Task: estimate the r2SCAN+rVV10 result for the (001) surface of KAuO₂ (potassium aurate) (#47).
Answer: γ_surf 0.7 J m⁻²

Task: estimate the HSE06 result for Na₂H₄Te₂O₇ (#2).
Answer: calculated smallest valence-to-conduction band separation at the same k-point 5.10 eV

Task: estimate the PBEsol, with HSE06's band energies result for chalcopyrite zinc silicon arsenide (#122).
Answer: μ_W for holes 140 cm² V⁻¹ s⁻¹ and in-plane hole mobility (ab plane of a tetragonal, trigonal or hexagonal crystal) 550 cm² V⁻¹ s⁻¹

Q: What does r2SCAN+DMFT at 600 K with a fixed double counting, paramagnetic, with an assumed rate for phonons give for Mn2Co3Si (Cmmm)?
A: The electrical resistivity at 600 K from dynamical mean-field theory is 189 μΩ-cm and the paramagnetic DMFT Seebeck coefficient at 600 K is -3 uV/K.

Q: What does r²SCAN give for the (145̄0) surface of KSr₆ (#148)?
A: The electron work function is 2.5 eV.

Q: What does r²SCAN give for MgZn2BeO4 (I-42m)?
A: The bulk modulus B_0 is 158 GPa.

Task: estimate the vdW-DF-cx result for SrPd₅ (#191).
Answer: magnetic moment 0.0 μB per atom

Task: estimate the r²SCAN result for the (013) surface of BaRhCd (#62).
Answer: γ_surf 0.7 J m⁻²

Q: What does r2SCAN+rVV10 give for Ca₂Mg₂CuP₃ (#194)?
A: The theoretical density is 2.96 g cm⁻³, the formation energy ΔE_cp relative to the most competing phases is 15 meV atom⁻¹ and the crystal binding energy relative to isolated atoms is 3.93 eV per atom.

Q: What does GGA-PBEsol give for Sn₄As₃ (#166)?
A: The magnetic moment is 0.0 μB per atom.

Task: estimate the r²SCAN result for Fe₃Ga₄ (#12).
Answer: theoretical density 7.73 g cm⁻³, formation energy ΔE_cp relative to the most competing phases -1 meV atom⁻¹, crystal binding energy relative to isolated atoms 3.73 eV per atom and density of states at the Fermi energy 0.35 per eV per atom
When Fe3Ga4 (C2/m) is measured, the density is 7.58 g/cm³ (Fe3Ga4 type, monoclinic, direct density measurement).

Task: estimate the r2SCAN with the gap of HSE06, with independent particles result for MgAl₂GeN₄ (#31).
Answer: imaginary part of the film's refractive index at 365 nm 0.00 and index of refraction of the film at 365 nm 2.16